Crystal	Symmetry	Functional	Volume [Å³ per atom]
Ba3Pd2Bi2S	No. 166	r2SCAN	32